Crystal; Functional; Remark; Thermochemical threshold E_th(0 K) [eV]
gas-phase electron-impact dissociative ionization SiOCl(OH) + e⁻ → O⁺ + SiCl(OH) + 2e⁻; ωB97M-V//ωB97X-D3(BJ); not checked against measurements; 19.21
the gas-phase dissociative electron attachment e⁻ + Y(OMe)2 → Y(OMe) + OCH3⁻; CCSD(T)//ωB97X-D3(BJ); not checked against measurements; 2.81
gas-phase dissociative ionization e⁻ + SnCl3(SMe) → SnCl3⁺ + SMe + 2 e⁻; ωB97M-V//ωB97X-D3(BJ); not checked against measurements; 11.41
the gas-phase dissociative electron attachment e⁻ + BH(OMe)2 → BH(OMe) + OCH3⁻; B2GP-PLYP-D3(BJ)//ωB97X-D3(BJ); not checked against measurements; 4.28